First-principles data

Formula; Case; Theory; Remark; EB(W 4f7/2) (EF = 0, calibrated to one experimental line) [eV]; W 4f7/2 CLS relative to the substrate component [eV]
bare W(110) surface; "surface W atom (bonded to 10 W, and to 2 C of the adsorbate; 0.1 Å above the adsorbate-free surface's top heavy atom; one of 2 alike) beside intact adsorbed benzene, θ = 0.88 nm⁻²"; PBEsol ΔSCF on r2SCAN+rVV10 geometries; its lab check passed, but had no case like this; 31.23; -0.16